Simulation summary

We ran r²SCAN on Ir on Ga's site in wurtzite GaN in P63mc (charge +2) and found that its Ir–N distance to the 3 nearest N neighbors is 1.94 angstrom, its force constant k of the Ir–N stretch (3 nearest N atoms) is 12.6 eV/Å², its 4th shortest Ir–N interatomic distance is 1.98 angstrom and its k_stretch(Ir–N) for the 4th nearest N is 10.7 eV/Å².